titanium hafnium niobium carbide TiHf₂NbC₂ (space group Pm) by MACE-MPA-0 (machine-learned potential) => bulk modulus 156 GPa
intermetallic HfZrMoCu (space group P4mm) by SevenNet-0 (machine-learned potential) (remark: doubtful: it relaxed to a cell whose proportions differ from the given one's by over 8%) => bulk modulus 105 GPa
Ba₂SrSO₆ (space group Fm3̄m) by HSE06 => bulk modulus 125 GPa
hafnium zirconium platinum sulfide HfZrPt₂S₈ (space group C2/m) by rVV10 => bulk modulus 45 GPa
intermetallic HfPtAg (space group I4mm) by r2SCAN => bulk modulus 163 GPa
ordered LaMg₀.₅Cd₀.₅ (space group P4/mmm) by PBEsol => bulk modulus 42 GPa
cadmium tin selenide CdSnSe (space group P3m1) by PBEsol => bulk modulus 49 GPa
FeCo4Mn (space group P3m1) by SevenNet-l3i5 (machine-learned potential) => bulk modulus 151 GPa